First-principles data

Task: estimate the r2SCAN result for Rh3ThB (#221).
Answer: atomic volume 15.4 A^3/atom

Task: estimate the r2SCAN+rVV10 result for Ba9In4 (I4/m).
Answer: atomic volume 44.6 A^3/atom

Task: estimate the r2SCAN result for V7RuCa12O32 (#1).
Answer: atomic volume 12.7 A^3/atom

Q: What does r2SCAN+rVV10 give for Zn(IO3)(OH) (Cc)?
A: The atomic volume is 13.8 A^3/atom.